Calculated properties

formula  symmetry  system  method  remark  result
D022 VAl3  -  Zr on the Al site (site 2 of 2), 16.7% Zr  r²SCAN  -  DOS within ~0.4 eV of E_F 0.523 states/eV per atom
InAlSb2  Cm  -  GGA-PBEsol  -  unit-cell parameter a 6.342 Å; lattice parameter b 5.688 Å; lattice constant c 6.265 Å; density 6.449 g/cm^3; average distance from each atom to its closest neighbor 2.831 Å; interaxial angle β in the conventional cell 118.6 degrees
MgO8Cl2  P21/c  F substituting for O (site 4 of 4), 1 in 32  GGA-PBEsol  -  energy of substitution -0.35 eV
In2AlP3(110) surface  Cmc21  11.9 Å film  HSE12s  -  electron affinity χ 3.55 eV
L12 Co3Pd  -  -  MACE-MPA-0 (machine-learned potential)  -  E_f 0.07 eV/atom
MgVRuCo  F-43m  neutral Ru vacancy, 32-atom cell  v2-sregTM  doubtful: the average over energy may be far from the value at the Fermi level itself, and can even change the other way  DOS within ~0.4 eV of E_F 0.492 states/eV per atom
FePt4Ni3(100) surface  I4/mmm  5.7 Å film  r²SCAN  -  average distance from each atom to its closest neighbor 2.587 Å; separation of the film's two opposite outermost atomic planes 3.876 Å; shortest nearest-neighbor distance 2.559 Å
Y3GeTe2  C2/m  Lu on the Y site (site 2 of 2), 1 in 18  HSE  doubtful: it includes the strain energy of another functional's geometry  energy of substitution 0.39 eV
LaPd4Sn6(001) surface  I-42m  10.0 Å film  MACE-MPA-0 (machine-learned potential)  -  surface energy γ 0.60 J m-2
BaBi2O4  R-3m  atomically thin sheet, 3 layers  r2SCAN+rVV10  -  directional harmonic mean hole mass ⟨1/m_h*⟩⁻¹ 0.804 m_0
LiF  I4/mmm  O substituting for F, under -1.6% of biaxial strain in the (001) plane, 25% O  GGA-PBEsol  -  unit-cell parameter a 2.785 Å; lattice constant c 4.136 Å; avg. dopant–NN distance (6 neighbors) 2.020 Å; relative change in volume per atom 2.143 %
Sr2AgGe2(010) surface  C2/m  9.3 Å film  r2SCAN+D3(BJ)  -  DOS within ~0.2 eV of E_F 0.506 states/eV per atom
Cu  Fm-3m  Co substituting for Cu, 3.7% Co  r²SCAN  doubtful: the k-mesh, or the interpolation on it, may be too coarse  DOS within ~0.4 eV of E_F 0.304 states/eV per atom
FeCo4Ge  -  (100) film, about 15 Å thick (on the ordered crystal's own axes), with Ir for the outermost Co  HISS  doubtful: the cells may be in different spin or electronic states, so their differences needn't come from the stated change  DOS within ~0.2 eV of E_F 0.212 states/eV per atom; spin polarization P close to the Fermi level 12.87 %; maximum atom-resolved spin moment 3.421 μ_B
Pt5S5Se4Te  P3m1  neutral vacancy on the S sublattice (site 5 of 5), 45-atom cell  HSE06+D3(BJ)  -  DOS within ~0.4 eV of E_F 0.182 states/eV per atom
Al2BP2As  P3m1  Sn on the Al site (site 4 of 4), 1 in 16  LDA  doubtful: it includes the strain energy of another functional's geometry  energy of substitution 1.82 eV